* Ca4LaSbTe4 (I4/m, tetragonal): DFT-r2SCAN D_calc 4.65 g cm⁻³, decomposition energy ΔE_d (compound minus competing phases) 33 meV atom⁻¹, cohesive energy 4.20 eV/atom
* Li2BeF4 (Fd-3m, cubic): TASK TASK-calculated energy separation between the lowest direct gap and the fundamental gap 0.02 eV
* ScRuB2 (Pnma, orthorhombic): DFT-r2SCAN net magnetization 0.00 μB per atom
* BaSrBi2O6 (Cm, monoclinic): DFT-HSE06 net magnetization 0.00 μB per atom
* TaFe4Al8 (I4/mmm, tetragonal): DFT-r2SCAN E_f -0.27 eV/atom
* NbTeSe (Pmma, orthorhombic): r2SCAN+D4 E_f -0.77 eV/atom
* Cs2AgAuCl6 (C2/m, monoclinic): r2SCAN+rVV10 D_calc 4.52 g cm⁻³, decomposition energy ΔE_d (compound minus competing phases) 72 meV atom⁻¹, cohesive energy 2.95 eV/atom
* LuYFe3Co (P6_3mc, hexagonal): DFT-r2SCAN maximum atomic magnetic moment μ_max 2.67 μB, μ_0M_s 0.86 T, spin polarization ratio at the Fermi energy (absolute value) 19 %, FM stabilisation energy against the most favourable competing order 81 meV per magnetic atom
* ErScIr4Si4 (P4mm, tetragonal): DFT-PBE (remark: 4f moments left out) net magnetization 0.00 μB per atom
* La2NiTcO6 (P63/mmc): r2SCAN+rVV10 D_calc 6.93 g cm⁻³, decomposition energy ΔE_d (compound minus competing phases) 364 meV atom⁻¹, cohesive energy 6.03 eV/atom
* Li7CuF9 (Cm): DFT-r2SCAN (remark: the magnetic order is undecided) maximum atomic magnetic moment μ_max 0.80 μB, μ_0M_s 0.08 T, FM stabilisation energy against the most favourable competing order 0.0 meV per magnetic atom
* FeCoAs (Pnma, orthorhombic): DFT-r2SCAN net magnetization 0.80 μB per atom